Calculated properties

1. Pd2Se3 (Cmcm, #63): HSE06+D3 computed band gap 1.04 eV
2. Co2AlSi2 (P-3m1, #164), Zn substituting for Al, 1 in every 9 substituted: WC density of states within about 0.4 eV of the Fermi level 0.366 states/eV per atom